First-principles data

Formula & Symmetry & Case & Method & Remark & Theoretical E_gap [eV] & lab value \\
\hline
orthorhombic NbMoO5 & No. 51 & - & DFT-HSE06 & - & 0.00 & - \\
monoclinic La7YO12 & No. 6 & +0.8% (001) biaxial strain & DFT-HSE06 & - & 3.82 & - \\
trigonal Ba3CaRu2Se9 & No. 164 & - & PBEsol+DMFT & - & 0.00 & - \\
PtAu4Cu3 & Pmmm & on the lattice of NiAu4Cu3 & HISS & doubtful: it relaxed to a cell whose proportions differ from the given one's by over 8% & 0.00 & - \\
rhombohedral PdAu2Al4 & No. 166 & - & optB88-vdW & - & 0.00 & - \\
tetragonal YCuSi & No. 129 & external pressure of 6 GPa & HSE12 & - & 0.00 & - \\
monoclinic AuAgC4P4 & No. 13 & - & DFT-r2SCAN & - & 1.33 & - \\
Ir4B & R-3m & on the lattice of Pt4B & DFT-r2SCAN & - & 0.00 & - \\
cubic RhCu7 & No. 225 & +1% (001) biaxial strain & DFT-r2SCAN & - & 0.00 & - \\
orthorhombic RhCu2Al4 & No. 65 & - & DFT-HSE06 & - & 0.00 & - \\
cubic CeNi & No. 221 & - & optB86b-vdW & - & 0.00 & CeNi (Cmcm): band gap = 0 eV (a metal, no gap) \\
C32H22O2 & P21/c & - & HSE06+D3 & - & 2.34 & - \\
tetragonal Hf4WCN4 & No. 107 & - & DFT-HSE06 & - & 0.00 & - \\
tetragonal BeMg3S4 & No. 121 & - & HSE03 & - & 4.31 & - \\
orthorhombic Ba2Bi2O5 & No. 46 & - & DFT-PBEsol & - & 1.07 & - \\
KNaTl2Cl8 & I-4 & -3% uniaxial strain along [100], other dimensions held & DFT-HSE06 & - & 3.44 & - \\